Calculated properties

The (112̄0) facet of V₄InGaC₂ (space group #187) (thickness t = 5.9 Å) was studied in r2SCAN+rVV10, where its E_vac − EF equals 4.02 eV.
Within r2SCAN, a neutral Mo vacancy in MoNiAu2 (space group P4mm) (32-atom cell) is found to have a D(E) averaged from about 0.4 eV below to about 0.4 eV above EF of 0.691 states/eV per atom.
A Hg atom occupying an Al lattice site (Hg(Al)) (site 1 of 2) in strontium dialuminate (space group #15) (1 of 16 replaced) was studied in r2SCAN, where its net magnetic moment of the simulation cell (spin only) equals 1 μB and its maximum local spin moment equals 0.184 μB.
A Sn atom occupying a P lattice site (Sn(P)) (next to 3 Al and 1 Ga) in Ga₅Al₃N₆P₂ (space group #8) (1 of 4 replaced) was studied in PBEsol, where its substitution energy equals 4.01 eV.